Computed values

According to HSE, $\mathrm{V_{P}}$ in Sr$_3$Al$_2$P$_4$ (space group C2/c, #15) (site 8f at 0.16 0.08 0.58) has a (3+/2+) defect level above the top of the valence band of 0.28 eV, a (3+/2+) defect level below the bottom of the conduction band of 1.69 eV, a (2+/+) defect level above the top of the valence band of 0.44 eV, a (2+/+) defect level below the bottom of the conduction band of 1.53 eV, a (+/0) defect level above the top of the valence band of 1.50 eV and a (+/0) defect level below the bottom of the conduction band of 0.47 eV.